When cubic Cu3Ga (Pm-3m, No. 221) is calculated with r²SCAN, the elastic constant C44 is 82.83 GPa, the ν_VRH is 0.354, the speed of sound (longitudinal, polycrystalline) is 4.888 km s⁻¹, the vt (polycrystal) is 2.323 km s⁻¹ and the Debye temperature ΘD from the average sound velocity is 338.5 K.
When cubic HfPdAuAl (F-43m, No. 216) is calculated with r²SCAN, the elastic constant C44 is 25.28 GPa, the ν_VRH is 0.452, the speed of sound (longitudinal, polycrystalline) is 3.867 km s⁻¹, the vt (polycrystal) is 1.140 km s⁻¹ and the Debye temperature ΘD from the average sound velocity is 150.5 K.
When tetragonal Cs4KCuO2Se (P4/mmm, No. 123) is calculated with SevenNet-l3i5 (machine-learned potential), the elastic constant C44 is 5.42 GPa, the ν_VRH is 0.331, the speed of sound (longitudinal, polycrystalline) is 2.781 km s⁻¹, the vt (polycrystal) is 1.399 km s⁻¹ and the Debye temperature ΘD from the average sound velocity is 142.0 K.
When TaIr3O8 (R-3) is calculated with MACE-MPA-0 (machine-learned potential), the elastic constant C44 is 116.0 GPa, the ν_VRH is 0.355, the speed of sound (longitudinal, polycrystalline) is 5.694 km s⁻¹, the vt (polycrystal) is 2.697 km s⁻¹ and the Debye temperature ΘD from the average sound velocity is 413.8 K.
We ran SevenNet-l3i5 (machine-learned potential) on IrCu6 (R-3m) and found that its elastic constant C44 is 38.59 GPa, its ν_VRH is 0.366, its speed of sound (longitudinal, polycrystalline) is 4.658 km s⁻¹, its vt (polycrystal) is 2.144 km s⁻¹ and its Debye temperature ΘD from the average sound velocity is 310.4 K.
When rhombohedral CrB3 (R-3m, No. 166) (constrained to the MoB3 lattice) is calculated with GGA-PBEsol, the elastic constant C44 is 137.5 GPa, the ν_VRH is 0.124, the speed of sound (longitudinal, polycrystalline) is 9.246 km s⁻¹, the vt (polycrystal) is 6.058 km s⁻¹ and the Debye temperature ΘD from the average sound velocity is 948.1 K.
We ran GGA-PBEsol on Pt2Ni3 (I4/mmm) (on the lattice of Pt2Ag3) and found that its elastic constant C44 is -1.89 GPa and its largest local magnetic moment (spin contribution) is 0.866 μB.
When tetragonal TaPd6Al (P4/mmm, No. 123) is calculated with EAM (force field), the elastic constant C44 is 57.55 GPa, the ν_VRH is 0.431, the speed of sound (longitudinal, polycrystalline) is 3.966 km s⁻¹, the vt (polycrystal) is 1.378 km s⁻¹ and the Debye temperature ΘD from the average sound velocity is 187.3 K.
We ran MACE-MPA-0 (machine-learned potential) on hexagonal Co4PtNi (P-6m2, No. 187) and found that its elastic constant C44 is 73.67 GPa, its ν_VRH is 0.300, its speed of sound (longitudinal, polycrystalline) is 5.394 km s⁻¹, its vt (polycrystal) is 2.885 km s⁻¹ and its Debye temperature ΘD from the average sound velocity is 418.8 K.
We ran PET-OMat-S (machine-learned potential) on tetragonal CdGa2 (I4/mmm, No. 139) and found that its elastic constant C44 is 5.81 GPa, its ν_VRH is 0.439, its speed of sound (longitudinal, polycrystalline) is 2.783 km s⁻¹, its vt (polycrystal) is 0.919 km s⁻¹ and its Debye temperature ΘD from the average sound velocity is 113.6 K.
When CoP2O6 (P-31m) is calculated with GGA-PBEsol (remark: not the ground state), the elastic constant C44 is 70.97 GPa, the largest local magnetic moment (spin contribution) is 2.629 μB, the ν_VRH is 0.268, the speed of sound (longitudinal, polycrystalline) is 8.678 km s⁻¹, the vt (polycrystal) is 4.888 km s⁻¹ and the Debye temperature ΘD from the average sound velocity is 791.0 K.
When tetragonal Ti4CuAl (P4/mmm, No. 123) is calculated with EAM (force field), the elastic constant C44 is 50.89 GPa, the ν_VRH is 0.357, the speed of sound (longitudinal, polycrystalline) is 4.906 km s⁻¹, the vt (polycrystal) is 2.313 km s⁻¹ and the Debye temperature ΘD from the average sound velocity is 303.1 K.
When rhombohedral CaCu2Ga (R-3m, No. 166) is calculated with MACE-MPA-0 (machine-learned potential), the elastic constant C44 is 13.60 GPa, the ν_VRH is 0.266, the speed of sound (longitudinal, polycrystalline) is 4.070 km s⁻¹, the vt (polycrystal) is 2.299 km s⁻¹ and the Debye temperature ΘD from the average sound velocity is 282.2 K.
We ran MACE-MPA-0 (machine-learned potential) on trigonal Fe2Mn (P-3m1, No. 164) and found that its elastic constant C44 is 67.61 GPa, its ν_VRH is 0.220, its speed of sound (longitudinal, polycrystalline) is 5.123 km s⁻¹, its vt (polycrystal) is 3.069 km s⁻¹ and its Debye temperature ΘD from the average sound velocity is 453.5 K.
When trigonal SnGe4Pb (P3m1, No. 156) is calculated with PET-OMAD-S (machine-learned potential), the elastic constant C44 is 19.80 GPa, the ν_VRH is 0.300, the speed of sound (longitudinal, polycrystalline) is 3.547 km s⁻¹, the vt (polycrystal) is 1.897 km s⁻¹ and the Debye temperature ΘD from the average sound velocity is 208.6 K.
When trigonal Mg2Cd2SSe3 (P3m1, No. 156) is calculated with MACE-MPA-0 (machine-learned potential), the elastic constant C44 is 13.80 GPa, the ν_VRH is 0.341, the speed of sound (longitudinal, polycrystalline) is 3.977 km s⁻¹, the vt (polycrystal) is 1.952 km s⁻¹ and the Debye temperature ΘD from the average sound velocity is 215.6 K.